DFT results

Task: estimate the r2SCAN on HSE06 geometries result for Mg replacing Sn (MgSn) in rutile tin dioxide (#136) (charge +1, spin 3/2, about Cs symmetry, nucleus: Sn with 6 O at 2.02 to 2.20 Å, 2.2 Å from the atom with the most spin, mean of 2 alike) (remark: a lower, rearranged state exists; the ground state is unsure; the isotropic part lacks core polarization).
Answer: isotropic component of the tin-119 hyperfine tensor 49.2 MHz and anisotropic part (A∥ − a)/2 of the ¹¹⁹Sn hyperfine interaction 1.85 MHz